Computed values

## KMnF3(111) (Pm-3m)/WSe2(0001) (P63/mmc) heterointerface
r²SCAN+rVV10 with HSE06 band edges results
valence offset (film less substrate): -1.52 eV
conduction offset (film less substrate): 2.14 eV

## CaGeN2(110) (I-42d)/ZrSe3(001) (P21/m) heterointerface
r²SCAN+rVV10 with HSE06 band edges results
valence offset (film less substrate): 0.255 eV
conduction offset (film less substrate): 3.32 eV

## K2O(111) (Fm-3m)/SrWO4(001) (I41/a) heterointerface
r²SCAN+rVV10 with HSE06 band edges results
valence offset (film less substrate): 4.76 eV
conduction offset (film less substrate): 2.02 eV

## I41/a BaWO4(101) on P21/c Pb2O3(10-2)
r²SCAN+rVV10 with HSE06 band edges results
valence offset (film less substrate): -1.50 eV
conduction offset (film less substrate): 2.73 eV

## Fm-3m PbTe(110) on I-42d CuGaSe2(110)
r²SCAN+rVV10 with HSE06 band edges results
valence offset (film less substrate): -0.0585 eV
conduction offset (film less substrate): -1.04 eV

## P63/mmc WSe2(0001) on Pnma Ca3SiO(110)
r²SCAN+rVV10 with HSE06 band edges results
valence offset (film less substrate): -1.09 eV
conduction offset (film less substrate): -0.224 eV

## LiH(100) (Fm-3m)/AlInAs2(112) (P-4m2) [zincblende (110)] heterointerface
r²SCAN+rVV10 with HSE06 band edges results
valence offset (film less substrate): -1.91 eV
conduction offset (film less substrate): 0.659 eV

## RuIn3(001) (P42/mnm)/SrO(100) (Fm-3m) heterointerface, fit 2
r²SCAN+rVV10 with HSE06 band edges results
valence offset (film less substrate): 2.52 eV
conduction offset (film less substrate): -1.70 eV

## Cmcm MgTi2O5(001) on F-43m AlSb(110)
r²SCAN+rVV10 with HSE06 band edges results
valence offset (film less substrate): -3.87 eV
conduction offset (film less substrate): -0.971 eV

## Ba3MgNb2O9(0001) (P-3m1)/SnO2(101) (P42/mnm) heterointerface
r²SCAN+rVV10 with HSE06 band edges results
valence offset (film less substrate): 1.60 eV
conduction offset (film less substrate): 3.00 eV

## P-3m1 MgO2H2(0001) on P63/mmc GaS(0001)
r²SCAN+rVV10 with HSE06 band edges results
valence offset (film less substrate): 0.479 eV
conduction offset (film less substrate): 4.74 eV

## Cs2TeBr6(100) (Fm-3m)/InGaP2(001) (P-4m2) [zincblende (100)] heterointerface
r²SCAN+rVV10 with HSE06 band edges results
valence offset (film less substrate): -1.72 eV
conduction offset (film less substrate): -1.07 eV

## MgGeN2(010) (Pna21)/Fe2O3(01-12) (R-3c) heterointerface
r²SCAN+rVV10 with HSE06 band edges results
valence offset (film less substrate): -0.0857 eV
conduction offset (film less substrate): 0.637 eV

## NiF2(100) (P42/mnm)/ScPdSb(110) (F-43m) heterointerface
r²SCAN+rVV10 with HSE06 band edges results
valence offset (film less substrate): -3.74 eV
conduction offset (film less substrate): 1.85 eV

## GaP(110) (F-43m)/LiZnP(110) (F-43m) heterointerface, fit 2
r²SCAN+rVV10 with HSE06 band edges results
valence offset (film less substrate): -0.207 eV
conduction offset (film less substrate): 0.153 eV

## Mg3Nb6O11(11-20) (P-3m1)/ZrSe3(001) (P21/m) heterointerface
r²SCAN+rVV10 with HSE06 band edges results
valence offset (film less substrate): 0.421 eV
conduction offset (film less substrate): 0.656 eV

## I41/amd BaCu2O2(100) on P63mc ZnO(11-20)
r²SCAN+rVV10 with HSE06 band edges results
valence offset (film less substrate): 0.956 eV
conduction offset (film less substrate): 1.02 eV

## BaMg2P2(0001) (P-3m1)/BaSe3(100) (P-421m) heterointerface, fit 2
r²SCAN+rVV10 with HSE06 band edges results
valence offset (film less substrate): 0.653 eV
conduction offset (film less substrate): 0.553 eV

## BN(0001) (P63/mmc)/CdTe(110) (F-43m) heterointerface
r²SCAN+rVV10 with HSE06 band edges results
valence offset (film less substrate): -1.40 eV
conduction offset (film less substrate): 2.83 eV

## Ca2Si(001) (Pnma)/Ca2Ge(001) (Pnma) heterointerface
r²SCAN+rVV10 with HSE06 band edges results
valence offset (film less substrate): -0.110 eV
conduction offset (film less substrate): -0.128 eV

## I-42m Cu2ZnSiTe4(001) on P-3m1 BaMg2Bi2(0001)
r²SCAN+rVV10 with HSE06 band edges results
valence offset (film less substrate): -0.749 eV
conduction offset (film less substrate): -0.441 eV

## P21/c As2Se3(010) on P21/c HfO2(10-1)
r²SCAN+rVV10 with HSE06 band edges results
valence offset (film less substrate): 2.04 eV
conduction offset (film less substrate): -1.66 eV

## Ba2TiSi2O8(110) (P4bm)/YCuS2(100) (Pnma) heterointerface
r²SCAN+rVV10 with HSE06 band edges results
valence offset (film less substrate): -2.60 eV
conduction offset (film less substrate): 0.611 eV

## AlF3(0001) (R-3c)/Ca3BN3(110) (P4/mmm) heterointerface, fit 2
r²SCAN+rVV10 with HSE06 band edges results
valence offset (film less substrate): -7.60 eV
conduction offset (film less substrate): 1.86 eV

## BaMg2As2(0001) (P-3m1)/CdTe(111)B (F-43m) heterointerface
r²SCAN+rVV10 with HSE06 band edges results
valence offset (film less substrate): 0.00753 eV
conduction offset (film less substrate): 0.290 eV

## MnO(100) (Fm-3m)/SnO2(100) (P42/mnm) heterointerface, fit 2
r²SCAN+rVV10 with HSE06 band edges results
valence offset (film less substrate): 1.46 eV
conduction offset (film less substrate): 1.62 eV

## Fd-3m Si(100) on I41/amd Mg2NF(001)
r²SCAN+rVV10 with HSE06 band edges results
valence offset (film less substrate): 1.93 eV
conduction offset (film less substrate): -0.626 eV

## MgTe(10-10) (P63mc)/SrMg2As2(0001) (P-3m1) heterointerface
r²SCAN+rVV10 with HSE06 band edges results
valence offset (film less substrate): -0.920 eV
conduction offset (film less substrate): 0.335 eV

## I41/amd HfSiO4(100) on I4/mmm Bi2O2Se(101)
r²SCAN+rVV10 with HSE06 band edges results
valence offset (film less substrate): -4.41 eV
conduction offset (film less substrate): 1.94 eV

## Fm-3m CsF(100) on P-421m BaSe3(100)
r²SCAN+rVV10 with HSE06 band edges results
valence offset (film less substrate): -1.15 eV
conduction offset (film less substrate): 4.33 eV

## Lu2Ti2O7(110) (Fd-3m)/SrV2O6(001) (Pnma) heterointerface
r²SCAN+rVV10 with HSE06 band edges results
valence offset (film less substrate): 1.27 eV
conduction offset (film less substrate): 1.33 eV

## I4/mmm Ca4Sb2O(001) on P42/mnm SnO2(100), fit 2
r²SCAN+rVV10 with HSE06 band edges results
valence offset (film less substrate): 2.67 eV
conduction offset (film less substrate): 1.18 eV